First-principles data

In2CdSc(111) slab in #123 | r2SCAN+rVV10 | E_surf 1.12 J m-2
AlTa3C(130) slab in #63 | r2SCAN meta-GGA | E_surf 2.33 J m-2
CrIn3F6(110) slab in #58 | r2SCAN+U | E_surf 0.17 J m-2
strontium metavanadate(001) slab in #62 | r2SCAN+U | E_surf 0.54 J m-2